| Crystal | Symmetry | System | Method | Remark | Work function φ [eV] |
|---|---|---|---|---|---|
| VPd | P4/nmm | (100) surface, 18.3 Å film | LDA | - | 4.56 |
| PdAuSb2 | - | (10-10) film, about 15 Å thick, with As for the outermost Sb | TASK | - | 4.72 |
| Hf2ZnC | P63/mmc | (10-10) surface, 11.2 Å film | LDA | - | 3.54 |
| ScPt2Zn2Ga2 | R-3m | (0001) surface, 20.7 Å film | HSE06 | - | 3.79 |
| (001) orthorhombic MgScPt surface | Pnma | 16.5 Å thick | HSE06 | - | 3.30 |
| TaMoSe<sub>3</sub>Te | - | Cr on the Mo site (Cr<sub>Mo</sub>) (next to 3 Se and 3 Te) in a sheet, 1 out of 6 | PBEsol | doubtful | 5.09 |
| (11-20) hexagonal ScAgSn surface | P-6m2 | 9.3 Å thick | vdW-DF2 | - | 4.60 |
| (001) monoclinic Au<sub>3</sub>Cu<sub>2</sub> surface | C2/m | 4.5 Å thick | HSE03+SOC | doubtful: the k-mesh, or the interpolation on it, may be too coarse | 4.61 |
| SrRuPb2O6 | P21/c | (001) surface, 8.3 Å film | vdW-DF-cx | - | 3.81 |
| Ag<sub>5</sub>Al | - | slab model of the (10-10) surface, approximately 9 Å in thickness, {11-20}-oriented with respect to the parent hexagonal axes | HSE06 | - | 4.21 |
| NbIr | - | (101) film, about 9 Å thick, with V for the outermost Nb | PBEsol | - | 4.73 |
| (100) tetragonal TaNb<sub>5</sub>W<sub>2</sub> surface | I4/mmm | 11.4 Å thick | HISS | - | 4.79 |
| GeGaSbSe | - | Al on the Ge site (Al<sub>Ge</sub>) in a sheet, 1 out of 9 | r²SCAN+D3(BJ)-ATM | doubtful | 5.14 |
| (001) tetragonal Ru<sub>5</sub>Pt<sub>4</sub> surface | I4/mmm | 7.6 Å thick | HSE06 | - | 5.31 |
| Co6BSn2 | Fm-3m | (111) surface, 8.6 Å film | r2SCAN | - | 4.41 |
| (10-10) trigonal Mo<sub>2</sub>PtC surface | P-3m1 | 7.5 Å thick | r2SCAN | - | 4.26 |
| (110) cubic V<sub>2</sub>MoCr surface | Fm-3m | 6.3 Å thick | r²SCAN+rVV10 | - | 4.92 |
| (010) monoclinic HfTaNiSi<sub>2</sub> surface | C2/m | 3.8 Å thick | r2SCAN | - | 4.44 |
| Sc5Ru4Rh | P4/mmm | (110) surface, 4.5 Å film | PBEsol | - | 3.66 |
| (10-11) hexagonal CaMg<sub>6</sub>Zn<sub>6</sub> surface | P6/mmm | 8.4 Å thick | HSE06 | - | 3.83 |
| (100) tetragonal Ir<sub>2</sub>PdSi<sub>2</sub> surface | P4/mbm | 14.0 Å thick | BLYP | - | 4.39 |
| Ir2Rh3 | P21/m | (010) surface, 5.7 Å film | HISS+SOC | - | 5.19 |
| (10-10) hexagonal Ni<sub>2</sub>AuIn surface | P6mm | 14.6 Å thick | r2SCAN | - | 4.50 |
| (110) tetragonal Au<sub>4</sub>Ag<sub>3</sub>Al surface | P4/mmm | 8.4 Å thick | r2SCAN | - | 4.59 |